Calculated properties

Calculations on the Co-doped Σ9 (221)[1-10] symmetric tilt grain boundary in fcc Rh (solute coverage 1.15 atoms/nm²) with DFT (PBEsol) (remark: the same calculation in r2SCAN missed its lab check) yield a segregation energy from its most stable site in bulk Rh (negative if bound) (most stable site) of -0.17 eV.
With r2SCAN+rVV10, we obtain for H diffusion along the coincidence interface of Rh(111) with two sheets of graphene (graphene strained by -1.6% and -1.6% to fit a 13:16 surface-cell match at 13.9° rotation) (remark: the same calculation in r2SCAN missed its lab check; an idealized interface) a segregation energy from its most stable site in bulk Rh (negative if bound) of -0.78 eV.